orthorhombic AlHf3N [Cmcm, #63], substitutional fluorine on the nitrogen site, 1 in 6 | GGA-PBEsol | electronic density of states near the Fermi level (within about 0.4 eV): 0.524 states/eV per atom
orthorhombic Ce2Si7(110) surface [Cmmm, #65], 22.8 Å film | r2SCAN+SOC (remark: doubtful: it includes the strain energy of another functional's geometry) | E_surf: 1.05 J/m2
tetragonal In8Sr(100) surface [I4/mmm, #139], 9.8 Å film | r²SCAN (remark: doubtful: the cells may differ in a second way, such as a distortion that only some of them made, so their differences needn't come from the stated change) | electronic density of states near the Fermi level (within about 0.2 eV): 0.466 states/eV per atom
monoclinic IrSrO4 [C2/c, #15] | MGGAC | electronic density of states near the Fermi level (within about 0.4 eV): 0.721 states/eV per atom